Simulation summary

a-InGaO (In:Ga = 3:1), In atom (bonded to 6 O; to 5 O without the defect; 3.78 Å from the defect) at an O vacancy holding two H (charge +2; as one H on metal and a hydroxyl; the missing O was bonded to 3 In and 1 Ga; nearest metals Ga at 2.0 Å, In at 2.1 Å, In at 2.2 Å, In at 2.4 Å and In at 3.6 Å) | DFT (r2SCAN) (remark: not checked against measurements; a learned potential made the glass; without the cell's charged background, about 0.2 eV higher per unit of positive charge; with the core hole its sign may differ) | In 1s XPS binding energy shift (initial-state approximation) referenced to the mean of all In sites in the defect-free film: -0.20 eV | initial-state indium 1s core-electron binding energy minus that of the same atom without the defect: 0.17 eV
amorphous In-Ga-Zn-O (In:Ga:Zn = 4:2:3), In atom (with a share of the trapped electrons; neighbours O at 2.09, 2.16 and 2.17 Å; nearest metal In at 2.82 Å; 1.73 Å from the defect) at an O vacancy holding one H (charge -1; as H on metal; the missing O was bonded to 2 In and 2 Zn; nearest metals In at 1.7 Å, In at 2.1 Å, Zn at 2.3 Å, Zn at 2.3 Å and In at 3.2 Å) | DFT (r2SCAN) (remark: not checked against measurements; a learned potential made the glass; metals trap two of the electrons, and in HSE06 such forms are almost never as stable as charge +1; without the cell's charged background, about 0.2 eV higher per unit of positive charge; with the core hole its sign may differ) | In 1s XPS binding energy shift (initial-state approximation) referenced to the mean of all In sites in the defect-free film: 0.27 eV | initial-state indium 1s core-electron binding energy minus that of the same atom without the defect: -0.04 eV
amorphous In-Ga-Zn-O (In:Ga:Zn = 4:1:1), In atom (bonded to 5 O; 3.64 Å from the defect) at an O vacancy (charge 0; the missing O was bonded to 4 In; nearest metals In at 1.8 Å, In at 2.0 Å, In at 2.4 Å, In at 2.7 Å and In at 3.6 Å) | DFT (r2SCAN) (remark: not checked against measurements; a learned potential made the glass; it may ionize in a larger cell; with the core hole its sign may differ) | In 1s XPS binding energy shift (initial-state approximation) referenced to the mean of all In sites in the defect-free film: 0.55 eV | initial-state indium 1s core-electron binding energy minus that of the same atom without the defect: 0.02 eV
amorphous In-Ga-Zn-O (In:Ga:Zn = 10:1:1), In atom (bonded to 5 O; 3.69 Å from the defect) at an O vacancy (charge 0; the missing O was bonded to 3 In and 1 Ga; nearest metals Ga at 1.7 Å, In at 1.9 Å, In at 2.4 Å, In at 2.9 Å and In at 3.5 Å) | DFT (r2SCAN) (remark: not checked against measurements; a learned potential made the glass; with the core hole its sign may differ) | In 1s XPS binding energy shift (initial-state approximation) referenced to the mean of all In sites in the defect-free film: -0.02 eV | initial-state indium 1s core-electron binding energy minus that of the same atom without the defect: 0.01 eV
a-InZnO (In:Zn = 1:3), In atom (bonded to 5 O; 3.45 Å from the defect) at two interstitial H from a split H2 (charge 0; as one H on metal and a hydroxyl; the metals nearest to either H are Zn at 1.6 Å, Zn at 1.7 Å, Zn at 2.5 Å, Zn at 2.5 Å and In at 2.7 Å) | DFT (r2SCAN) (remark: not checked against measurements; a learned potential made the glass; includes a lasting rearrangement of the glass; with the core hole its sign may differ) | In 1s XPS binding energy shift (initial-state approximation) referenced to the mean of all In sites in the defect-free film: 0.07 eV | initial-state indium 1s core-electron binding energy minus that of the same atom without the defect: -0.07 eV
amorphous In-Ga-Zn-O (In:Ga:Zn = 1:4:1), In atom (bonded to 5 O; 3.82 Å from the defect) at an O vacancy (charge +2; the missing O was bonded to 3 Ga; nearest metals Ga at 1.7 Å, Ga at 2.3 Å, Ga at 2.3 Å, Ga at 3.4 Å and Ga at 3.6 Å) | DFT (r2SCAN) (remark: not checked against measurements; a learned potential made the glass; without the cell's charged background, about 0.2 eV higher per unit of positive charge; with the core hole its sign may differ) | In 1s XPS binding energy shift (initial-state approximation) referenced to the mean of all In sites in the defect-free film: 0.31 eV | initial-state indium 1s core-electron binding energy minus that of the same atom without the defect: 0.27 eV
a-InGaO (In:Ga = 1:2), In atom (neighbours O at 2.12, 2.15, 2.17, 2.19, 2.29 and 2.31 Å; nearest metal Ga at 3.15 Å), defect-free, quenched sample 3 | DFT (r2SCAN) (remark: not checked against measurements; a learned potential made the glass) | In 1s XPS binding energy shift (initial-state approximation) referenced to the mean of all In sites in the defect-free film: 0.24 eV